We ran r2SCAN+rVV10 on Ca3N2 (R-3c) and found that its magnetization M is 0.00 Bohr magnetons per atom.
We ran r2SCAN meta-GGA on a (310)-oriented Zr3PbC surface (Pm-3m) and found that its surface energy γ is 1.55 J/m^2.
When Cs3(SH)S (P21/c) is calculated with r2SCAN+rVV10, the single-particle level of the hole polaron measured from the VBM is 1.00 eV and the self-trapped hole (STH) binding energy is 0.458 eV.
We ran the study of doping limits (r2SCAN, against HSE06's band edges) on BeIn2SiN4 (I-42m) and found that its upper limit of the Fermi level under n-type doping, measured down from the CBM is -0.06 eV and its E_pin(p-type) − E_VBM is 2.41 eV.